{"formula": "TaMoS₄ (tantalum molybdenum sulfide)", "case": "Fe_Mo in a sheet, x_Fe = 16.7%", "xc": "DFT (PBEsol)", "remark": "doubtful", "WF [eV]": 5.86}
{"formula": "(010)-oriented GeSi₂N₄ surface", "sg": "P2₁/m", "case": "thickness t = 7.4 Å", "xc": "PBE0@PBE", "computed band-gap energy [eV]": 3.01}
{"formula": "Ga3Al3PAs5", "sg": "P3m1", "case": "Te substituting for As (site 5 of 5), 1 in 20", "xc": "DFT (LDA)", "a-axis length [Å]": 3.984, "c [Å]": 19.38, "average distance from the dopant site to its 4 nearest neighbors [Å]": 2.650, "relative variation of the volume per atom [%]": 1.377}
{"formula": "(112̄0)-oriented ordered LiCl₀.₅Br₀.₅ surface", "sg": "P3m1", "case": "thickness t = 8.0 Å", "xc": "DFT (PBEsol)", "ionization potential (IP) [eV]": 7.24}